| Formula | Symmetry | Case | Functional | Remark | Result | measured |
|---|---|---|---|---|---|---|
| greenockite (CdS) | - | phosphorus-for-sulfur substitution, doped at 1 in 18, biaxially strained by +0.75% in the (0001) plane | MACE-MPA-0 (machine-learned potential) | - | ΔE_sub 1.4 eV | - |
| VHfH₄ | R3̄m | neutral hafnium antisite on the vanadium site, supercell size: 24 atoms | DFT (PBE) | doubtful | average DOS within approximately ±0.4 eV of the Fermi level 0.413 states/eV per atom; total spin magnetic moment of the cell 3.456 μ_B; maximum local spin moment 1.006 μ_B | - |
| ordered Sn₀.₁₂₅Si₀.₃₇₅Ge₀.₅ | R3m | neutral missing germanium atom (site 1 of 4), 32-atom host supercell, chemical potentials taken from the elemental phases | DFT (PBE) | doubtful: it includes the strain energy of another functional's geometry | formation energy 2.1 eV | - |
| (010)-oriented ordered In₀.₅Al₀.₅P surface | Cm | slab thickness = 6.0 Å | HSE06@PBE | - | calculated minimum direct band gap 1.949 eV | In0.5Al0.5P (alloy, F-43m): smallest direct gap = 2.61 eV (film, 6e+17 carriers per cm³, p-type cladding layer in laser structure, photoreflectance) |
| Pb₂P₂S₇ | C2 | - | DFT (PBEsol) | - | shortest interatomic distance 1.996 angstrom | - |
| BaSrSnTiO6 | Pmm2 | - | LAK | doubtful: it includes the strain energy of another functional's geometry | alloy formation enthalpy from the P4mm parent compounds Ba₂SnTiO₆ and Sr₂SnTiO₆ 5.206 meV/atom | - |
| AlNaSi | - | film with its surfaces parallel to the (100) planes, ~8 Å thick, outermost Al replaced by Zn | DFT (LDA) | - | vacuum work function 4.0 eV | - |
| (112̄0)-oriented ordered In₀.₅Ga₀.₅P₀.₅As₀.₅ surface | R3m | slab thickness = 6.2 Å | DFT (PBE) | - | ionization potential 5.1 eV | - |
| B2 AlPd | Pm3̄m | neutral missing palladium atom, supercell size: 32 atoms | DFT (PBE) | - | average outward relaxation of the first-neighbor shell around the defect -0.066 angstrom; maximum host-atom displacement 0.066 angstrom | - |
| Pt₂RuPd₃Si₃ | Amm2 | - | DFT (PBEsol) | - | Pt–neighbour distance averaged over the 4 closest atoms 2.448 angstrom | - |
| CoFe | P-6m2 | (11-20) surface, 4.8 Å film | DFT (PBEsol) | doubtful | maximum local spin moment 2.884 μ_B | - |
| ordered Si₀.₆₂₅Ge₀.₃₇₅ | P4̄3m | antimony-for-silicon substitution (next to 4 Si), site fraction 1/40 | RPBE | doubtful: it includes the strain energy of another functional's geometry | ΔE_sub 1.0 eV | - |